Simulation summary

BCl3 adsorbed on bare Si(111), with adatoms and rest atoms (2×2), coverage 0.65 per nm², intact / r2SCAN+rVV10 (remark: at best metastable, as a reacted form is lower in r2SCAN+rVV10) / shortest bond from adsorbate B to surface Si 2.08 Å / largest change in boron-chlorine bond length on adsorption 0.121 Å